Task: estimate the DFT (LDA) result for hexagonal BaTl2 intermetallic (P63/mmc, No. 194) (remark: doubtful).
Answer: electronic density of states near the Fermi level (within about 0.2 eV) 0.184 states/eV per atom

Task: estimate the DFT-PBE result for Tl (P63/mmc).
Answer: electronic density of states near the Fermi level (within about 0.2 eV) 0.387 states/eV per atom and ⟨vF⟩ 12.50 10⁵ m/s